Computed values

r2SCAN+rVV10 run on Si(110) covered with hydrogen except at the reacting site, gain peak (mostly the Si-H stretch of SiH bonded to three Si) in the infrared difference spectrum (after less before, reacting groups only, field normal to the surface, 20 cm-1 line width) of the step Ge2H6(g) → GeH3* + GeH3* (at two bonded surface atoms (bare Ge and bare Ge)), cell covering 1.3 square nanometres (remark: not checked against measurements; the product may have lower forms) finished: ΔIIR gained per cell (equal-height single line) = 5.8 km/mol